Simulation summary

When Cu3FeS8 in R-3 is calculated with DFT-r2SCAN, the ρλ along the worst axis is 20.5 ×10⁻¹⁶ Ω m².
When GaHf₂Mn₃ in R3̄m is calculated with DFT-r2SCAN, the calculated band gap is 0.0 eV.
When C14H14N2Na2O5 in Pc is calculated with r²SCAN+rVV10, the mean Bader basin volume V_Bader of Na is 8.3 Å^3, the mean Bader basin volume V_Bader of C is 9.8 Å^3, the mean Bader basin volume V_Bader of O is 15.9 Å^3, the mean Bader basin volume V_Bader of N is 14.8 Å^3 and the mean Bader basin volume V_Bader of H is 4.9 Å^3.
When CaMg₅Ni₂ in Immm is calculated with DFT-r2SCAN, the λ_dip (reflectance) is 660 nm and the reflectivity at the dip is 62 %.
When KCaSiO3(OH) in P21 is calculated with DFT-r2SCAN, the V/N is 13 Å³/atom.
We ran DFT-r2SCAN on Au₄Ba₂GeZn₃ in P4̄m2 and found that its DOS(E_F) (with SOC) is 0.35 per eV per atom.
When Bi₃Ca₇N₂ in Cmmm is calculated with r²SCAN+rVV10, the Im ε_inter at ħω = 3 eV is 9.3 and the Im ε_inter at ħω = 5 eV is 9.2.
We ran DFT-r2SCAN on Au₄Mg₅Pd in P4/mmm and found that its reflectance at 450 nm is 80 %, its reflectance at 550 nm is 85 %, its reflectance at 633 nm is 86 % and its reflectance at 650 nm is 86 %.
We ran r²SCAN+rVV10 on ZrSeSBr2 in P-1 and found that its V/N is 27 Å³/atom.
When Cu₁₂Sr in I4/mmm is calculated with DFT-r2SCAN, the V/N is 13 Å³/atom.
When PdRh₂Sc₄Sn in R3̄m is calculated with DFT-r2SCAN, the number of 3d electrons per scandium atom in filled states is 1.8, the occupied Sc 3d band center relative to the Fermi level is -2.43 eV, the number of 4d electrons per rhodium atom in filled states is 8.4, the occupied Rh 4d band center relative to the Fermi level is -2.59 eV, the number of 4d electrons per palladium atom in filled states is 9.3 and the occupied Pd 4d band center relative to the Fermi level is -3.83 eV.
When BaPt3GaSi in Cmcm is calculated with DFT-r2SCAN, the Im ε_inter at ħω = 0.5 eV is 27, the Im ε_inter at ħω = 0.75 eV is 20, the Im ε_inter at ħω = 1 eV is 18, the Im ε_inter at ħω = 1.25 eV is 14, the Im ε_inter at ħω = 1.5 eV is 13 and the Im ε_inter at ħω = 2 eV is 11.
When Ni9In2Sb in P4/mmm is calculated with DFT-r2SCAN, the NN Ni–Ni separation is 2.59 Å, the Ni–Sb nearest-neighbor distance is 2.59 Å and the Ni–In nearest-neighbor distance is 2.61 Å.
When C₁₂H₁₇Cl₃N₂Pd in P1̄ is calculated with DFT-HSE06, the calculated band gap is 4.0 eV.
When TiFeIn5 in P4/mmm is calculated with DFT-r2SCAN, the formation energy per atom is 0.0 eV atom⁻¹.
We ran r²SCAN+rVV10 on Na₃NpSe₈Y₃ in R3̄m and found that its average electron effective mass is 4.30 mₑ.
We ran DFT-r2SCAN on CrFe₈Sc₃ in R3m and found that its V_zz(Cr) is 0.26 ×10²¹ V/m², its η_Q(Cr) is 0.00, its modulus of the chromium nuclear quadrupole coupling e²Qq/h is 0.959 MHz and its highest ν_NQR(Cr) is 0.479 MHz.
When Na₄PaSe₈Y₃ in R3̄m is calculated with r²SCAN+rVV10, the Y–Se nearest-neighbor distance is 2.87 Å, the Pa–Se nearest-neighbor distance is 2.90 Å and the Na–Se nearest-neighbor distance is 2.98 Å.
We ran DFT-r2SCAN on HfNiCu in Cmmm and found that its density of states at the Fermi energy is 0.34 per eV per atom.
When Ca₂Ge₄Pt₃Ta in P4̄m2 is calculated with DFT-r2SCAN, the free-carrier plasma frequency is 3.44 eV, the v_F,rms is 4.79 ×10⁵ m/s, the ρ·λ is 22.9 ×10⁻¹⁶ Ω m², the minimum unscreened plasma frequency is 1.16 eV, the largest principal plasma frequency is 4.13 eV and the electrical resistivity times electron mean free path (ρ·λ) for transport along the best axis is 16.4 ×10⁻¹⁶ Ω m².
When Ru₃Sn₇ in Im3̄m is calculated with DFT-r2SCAN, the stiffness matrix element C11 is 203 GPa, the stiffness matrix element C12 is 78.8 GPa and the stiffness matrix element C44 is 22.2 GPa.
When F₃Fe₂O in Cmcm is calculated with r²SCAN+U, the mean Bader basin volume V_Bader of Fe is 8.6 Å^3, the mean Bader basin volume V_Bader of O is 13.9 Å^3 and the mean Bader basin volume V_Bader of F is 12.8 Å^3.
When Al₆F₂₁NaRb₂ in C2 is calculated with DFT-r2SCAN, the electron effective mass m_n* (density of states) is 0.56 mₑ, the conduction band effective density of states N_c at 300 K is 1e+19 cm^-3, the energy difference between the first and second conduction bands is 1.62 eV, the m_h* is 25 mₑ, the valence-band density-of-states effective mass is 16 mₑ and the N_v at 300 K is 1.6e+21 cm^-3.
When Pt₃Sc₇ in P6₃mc is calculated with DFT-r2SCAN, the Sc–Pt nearest-neighbor distance is 2.69 Å.
We ran DFT-r2SCAN on Ac₃Al₂CuO₉ in P3̄m1 and found that its V/N is 12 Å³/atom.
When Al₂Au₂Ba₃ in Immm is calculated with DFT-r2SCAN, the DOS(E_F) (with SOC) is 0.60 per eV per atom.
When Li3TcH6 in Pnnm is calculated with DFT-r2SCAN, the mean Bader basin volume V_Bader of Li is 3.4 Å^3, the mean Bader basin volume V_Bader of Tc is 16.1 Å^3 and the mean Bader basin volume V_Bader of H is 7.7 Å^3.
We ran DFT-r2SCAN on Al₂CuNi₅ in I4/mmm and found that its V/N is 11 Å³/atom.
We ran DFT-r2SCAN on Mg6HfS8 in Fm-3m and found that its ⟨q_Bader⟩(Mg) is 1.71 e, its ⟨q_Bader⟩(Hf) is 2.29 e and its ⟨q_Bader⟩(S) is -1.57 e.
We ran DFT-r2SCAN on B2 PbS and found that its partial DOS of Pb 6s states at E_F per eV and Pb atom is 0.036, its partial DOS of Pb 6p states at E_F per eV and Pb atom is 0.071 and its partial DOS of S 3p states at E_F per eV and S atom is 0.26.
When GdPu2H8 in Immm is calculated with DFT-r2SCAN, the V/N is 10 Å³/atom.
We ran DFT-r2SCAN on Al₄CaCu₉ in I4/mcm and found that its ⟨q_Bader⟩(Ca) is 1.44 e, its ⟨q_Bader⟩(Cu) is -0.81 e and its ⟨q_Bader⟩(Al) is 1.46 e.